Simulation summary

crystal  case  theory  remark  result
α-cristobalite SiO$_2$(101) slab bearing 4.9 single silanols (≡Si-OH) per square nanometer of surface  band of the antisymmetric deformation of CH3 bonded to Si (6 modes per cell) at the reacting site before the step O-SiMe3* + SiH2(NEt2)2 → O-SiH2(NEt2)* + SiMe3(NEt2) (earlier: SiMe3(NMe2) binds at O-H and loses NMe2 as HNMe2), 1.6 nm² cell  PBEsol  not checked against measurements; rough, from few k-points  I$_{IR}$ per cell (in-plane, x + y) 6.0 km/mol
β-Si$_3$N$_4$(0001) surface terminated with 6.0 NH$_2$ and 6.0 NH per nm²  band of the antisymmetric deformation of CH3 bonded to C (mixed with the antisymmetric deformation of CH3 bonded to N; 12 modes per cell) at the reacting site after the step N-H* + Mo(NtBu)2(NMe2)2 → N-Mo(NtBu)2(NMe2)* + HNMe2, 1.5 nm² cell  PBEsol  not checked against measurements; the product may have lower forms  infrared band strength per cell for out-of-plane polarisation 9.2 km/mol
(10-10) face of AlN whose topmost Al atoms each carry one OH and whose topmost N atoms each carry one H  band of the O-H stretch of weakly hydrogen-bonded OH bonded to Al (one mode per cell) at the reacting site after the step O-H* + SiMe3(NMe2) → O-SiMe3* + HNMe2, 0.9 nm² cell  PBEsol  not checked against measurements; the product may have lower forms; rough, from few k-points  I$_{IR}$ per cell (in-plane, x + y) 180 km/mol
otherwise H-passivated (110) surface of Si  band of the rock of AsH2 bonded to Ge (mixed with the wag of AsH2 bonded to Ge; one mode per cell) at the reacting site after the step AsH3(g) → AsH2* + H* (at two bonded surface atoms (bare Ge and bare Ge)), 1.3 nm² cell  rev-vdW-DF2  not checked against measurements; the product may have lower forms  infrared band strength per cell for out-of-plane polarisation 1.7 km/mol
OH-terminated amorphous InGaZnO$_4$ (6.9 OH nm⁻²)  band of the bend of OH bonded to In and Zn (the lower in wavenumber of 2 such; one mode per cell) at the reacting site after the step O-H* + O-AlMe2* → (O)2AlMe* + CH4 (earlier: AlMe3 monomer binds at O-H and loses Me as CH4), 1.2 nm² cell  r2SCAN+rVV10  not checked against measurements; one small patch, and a learned potential made the glass; noisy force constants; the product may have lower forms; less sure, as it couples to atoms that were held  infrared band strength per cell for out-of-plane polarisation 8.4 km/mol
(-111) facet of monoclinic HfO$_2$ hydroxylated to 2.3 terminal and 2.3 bridging OH sites per nm²  band of the C-C stretch of CH2 bonded to C and Si (mixed with the rock of CH3 bonded to C; wag of CH2 bonded to C and Si; the higher in wavenumber of 2 such; one mode per cell) at the reacting site after the step O-H* + Si(nPr)Cl3 → O-Si(nPr)Cl2* + HCl, 1.3 nm² cell  PBEsol  not checked against measurements; the product may have lower forms  infrared band strength per cell for out-of-plane polarisation 7.1 km/mol
pristine Ir(111) slab  band of the rock of CH3 bonded to C (mixed with the bend of CH bonded to two C and Ru; 2 modes per cell) at the reacting site after the step Ru(EtCp)2 → C14H17Ru* + H* (Ru(EtCp)2 dissociates at a C-H bond of an ethyl's CH3), 1.0 nm² cell  PBEsol  not checked against measurements; the product may have lower forms  infrared band strength per cell for out-of-plane polarisation 0.1 km/mol
(0001)-oriented α-Al$_2$O$_3$ with a hydroxylated surface (15.3 bridging OH sites/nm²)  band of the antisymmetric Hf-O stretch of OH bonded to Hf (mixed with the bend of OH bonded to Hf; the higher in wavenumber of 2 such; one mode per cell) at the reacting site before the step O-H* + O-Hf(OH)3* → (O)2Hf(OH)2* + H2O (earlier: HfCl4 binds at O-H and loses Cl as HCl, then H2O replaces the grafted group's Cl with OH, releasing HCl (three times)), 1.4 nm² cell  PBEsol  not checked against measurements; rough, from few k-points  I$_{IR}$ per cell (in-plane, x + y) 73 km/mol
pristine Mo(110) slab  band of the C-H stretch of CH3 bonded to three Mo (the 2nd highest in wavenumber of 3 such; one mode per cell) at the reacting site after the step InMe3 → InMe2* + Me*, 1.1 nm² cell  rev-vdW-DF2  not checked against measurements; the product may have lower forms  infrared band strength per cell for out-of-plane polarisation 0.1 km/mol
pristine Al(111) slab  band of the antisymmetric Ru-Al stretch of Al bonded to eight Al and Ru (mixed with the motion of the slab's own bonds; one mode per cell) at the reacting site after the step RuCp2 → Ru(C5H5)* + C5H5*, 1.1 nm² cell  PBEsol  not checked against measurements; the product may have lower forms; less sure, as it couples to atoms that were held  infrared band strength per cell for out-of-plane polarisation 0.0 km/mol
pristine Ru(0001) slab  band of the Al-C stretch of CH3 bonded to Al (one mode per cell) at the reacting site after the step AlMe2(OiPr) → AlMe(OiPr)* + Me*, 1.0 nm² cell  rev-vdW-DF2  not checked against measurements; the product may have lower forms  infrared band strength per cell for out-of-plane polarisation 15 km/mol
pristine β-Ga$_2$O$_3$(010)  band of the torsion of CH3 bonded to Si (mixed with the rock of CH3 bonded to Si; one mode per cell) at the reacting site after the step SiMe3(NMe2) → SiMe3* + NMe2*, 1.4 nm² cell  rev-vdW-DF2  not checked against measurements; the product may have lower forms; less sure, as it couples to atoms that were held  infrared band strength per cell for out-of-plane polarisation 2.0 km/mol